DFT results

- amorphous InGaZnO4 (cooled at 270 K/ps), Zn atom (neighbours O at 1.87, 1.98, 2.04 and 2.31 Å; nearest metal Zn at 2.77 Å; 2.53 Å from the defect) at interstitial H (charge +1; as a hydroxyl; nearest metals Ga at 2.3 Å, Zn at 2.5 Å, Zn at 2.6 Å, Ga at 2.6 Å and Zn at 2.8 Å): HSE06 ΔSCF on r²SCAN geometries (remark: not checked against measurements; a learned potential made the glass; includes a lasting rearrangement of the glass; without the cell's charged background, about 0.2 eV higher per unit of positive charge) core-level Zn 2p binding-energy shift (relative to its element's mean in the defect-free film) 0.54 eV